Computed values

FeSi-type RuSi [P213], Te on Si's site, with the pure elements as reservoirs; HSE06 (remark: an unsure finite-size correction; not checked against measurements); formation energy (EF = Eg/2): 3.33 eV; favoured charge state with the Fermi energy at the middle of the band gap: 1 e; ΔEf(q = +2) with the Fermi energy at the VBM: 2.60 eV; ΔEf(q = +1) with the Fermi energy at the VBM: 2.96 eV; ΔEf(q = 0) with the Fermi energy at the VBM: 3.46 eV